DFT results

formula & symmetry & case & theory & remark & result & measured \\
\hline
ordered MoSe1.5Te0.5 & P3m1 & -1.5% [11-20] uniaxial strain, lateral dimensions fixed & MACE-MPA-0+D3(BJ) (machine-learned potential) & - & energy relative to the unstrained cell 2.266 meV/atom; uniaxial stress, positive in tension -2.337 GPa & - \\
europous carbonate & R3m & - & PBE & - & volume 13.2 Å³/atom & - \\
ScZrRu3Ni3 & P-4m2 & - & vdW-DF-cx & - & density of states within about 0.2 eV of the Fermi level 0.997 states/eV per atom & - \\
ordered Ge0.75Si0.25 & P-4m2 & -1% axial strain in the [001] direction & PBE & - & mean transverse strain 0.269 % & - \\
TaMoS2Te2 & P-6m2 & -1.6% uniaxial strain along [0001] & rev-vdW-DF2 & - & lattice constant a 3.324 Å; lattice constant c 13.34 Å; density 7.757 g/cm³; mean distance to the nearest neighbour 2.626 Å; shortest distance from Te to its first shell of neighbours 2.805 Å; longest distance from Te to its first shell of neighbours 2.805 Å & - \\
Al2 La1 O6 Y1 & P-3m1 & - & mBJ & - & calculated smallest direct gap 5.151 eV & - \\
Li1 Si1 Y1 & P-62m & -3.6% isotropic strain within the (0001) plane & rSCAN & doubtful & density of states within about 0.2 eV of the Fermi level 0.088 states/eV per atom & - \\
ordered W0.25Mo0.75N & P-3m1 & - & PBE & - & density of states within about 0.2 eV of the Fermi level 0.377 states/eV per atom; shear modulus (Hill average) 212.6 GPa; Young's modulus (Hill average) 532.5 GPa; elastic constant C11 611.8 GPa; elastic constant C12 213.4 GPa; elastic constant C13 208.3 GPa & - \\
Sr2HfTiO6 & P4/mmm & +1% biaxial strain in the (001) plane & PET-OMAD-S (machine-learned potential) & - & volume 12.9 Å³/atom & - \\
ordered GeS0.5Te0.5 & Cm & +1.2% axial strain in the [100] direction & PBE & - & lattice constant b 4.029 Å; lattice constant c 6.875 Å; density 5.062 g/cm³; mean distance to the nearest neighbour 2.594 Å; shortest distance from Ge to its first shell of neighbours 2.489 Å; mean transverse strain -0.186 % & - \\
LuAl2GaO6 & R3 & on the lattice of ScAl2GaO6 & r2SCAN & - & calculated band gap 5.10 eV & - \\
nickel & Fm-3m & - & LDA & - & net magnetic moment 0.63 μB/atom & saturation moment per atom = 0.61 μB (fcc, 298 K) \\